Calculated properties

- m-hafnium oxide, complex of a niobium-on-hafnium substitution and a tin-on-hafnium substitution: r2SCAN binding energy ((Nb_Hf-Sn_Hf)[+1] from Nb_Hf[+1] + Sn_Hf[0], positive means attraction) 0.09 eV, binding energy ((Nb_Hf-Sn_Hf)[0] from Nb_Hf[0] + Sn_Hf[0], positive means attraction) 0.10 eV, binding energy ((Nb_Hf-Sn_Hf)[−2] from Nb_Hf[0] + Sn_Hf[−2], positive means attraction) 0.21 eV, binding energy ((Nb_Hf-Sn_Hf)[−3] from Nb_Hf[−1] + Sn_Hf[−2], positive means attraction) -0.25 eV